## Ag2HgSnS2Se2 [C2], As substituting for S, 1 in 8
HSE06 results
computed gap between filled and empty levels: 0.000 eV

## Bi3TeS2 [P-3m1, no. 164]
LDA results
computed gap between filled and empty levels: 0.000 eV

## Te [P3121, no. 152], substitutional Cu dopant (Cu_Te), site fraction 1/27
OFR2 results
computed gap between filled and empty levels: 0.000 eV

## Ca2LaFeO6 [R-3], neutral O vacancy, 40-atom cell
DD-RSH-CAM results
remark: not the ground state
computed gap between filled and empty levels: 1.266 eV
net spin moment of the cell: 12 μB
largest spin moment on one atom: 3.837 μB

## cubic SnO2 [Pa-3, no. 205], substitutional Rh impurity at the Sn site (Rh_Sn), site fraction 1/16
PBEsol results
computed gap between filled and empty levels: 0.000 eV

## Pb3Sn2S3Se2 [Cm]
r²SCAN results
computed gap between filled and empty levels: 0.196 eV

## Sn5Ge5Si2 [P3m1, no. 156], substitutional Pb impurity at the Ge site (Pb_Ge) (site 1 of 5), site fraction 1/15
LDA results
computed gap between filled and empty levels: 0.000 eV

## Ba4Sr2O5N [P1, no. 1], intermediate defect pair
B3LYP results
computed gap between filled and empty levels: 1.879 eV
net spin moment of the cell: 2 μB
largest spin moment on one atom: 0.884 μB

## AgZnGaS3 [Cm], P substituting for S (next to 1 Ag, 1 Ga and 2 Zn), 1 in 18
HSE06 results
computed gap between filled and empty levels: 0.000 eV

## Pb2SeTe [Pmmn]
LDA results
computed gap between filled and empty levels: 0.000 eV

## GeSi7 [R3m], neutral Si vacancy (site 7 of 14), 48-atom cell
HSE06 results
computed gap between filled and empty levels: 0.000 eV

## Mg3BN3 [P4/mmm], Zn substituting for B, 1 in 8
r²SCAN results
computed gap between filled and empty levels: 0.000 eV

## Pb3SnSe4 [Pmn21], Sb substituting for Pb (site 1 of 2), 1 in 12
WC results
computed gap between filled and empty levels: 0.000 eV

## ordered VW0.5Mo0.5Te4 [P3m1, no. 156], neutral vacancy on the vanadium sublattice (v_V) (site 1 of 2), 48 atoms/cell
rVV10 results
remark: doubtful: the moment doesn't fit the electron count, so bands are partly filled on this k-mesh
computed gap between filled and empty levels: 0.000 eV

## α-TeO2, substitutional vanadium impurity at the Te site, site fraction 1/8
HSE06 results
computed gap between filled and empty levels: 2.889 eV
net spin moment of the cell: 1 μB
largest spin moment on one atom: 0.933 μB

## trirutile Ta2VO6, substitutional Co impurity at the vanadium site (Co_V), site fraction 1/4
r²SCAN results
remark: not the ground state
computed gap between filled and empty levels: 0.000 eV